r2SCAN gives a neutral Mo$_\text{Hf}$ center in HfMoFe$_{4}$ (F$\bar{4}$3m, No. 216) (24-site supercell) a near-Fermi-level density of states (DOS, window half-width ≈ 0.4 eV) of 0.730 states/eV per atom, a spin polarization ratio near the Fermi energy of 25.37 %, a net magnetic moment of the simulation cell (spin only) of 39.77 μB and a maximum local spin moment of 2.642 μB.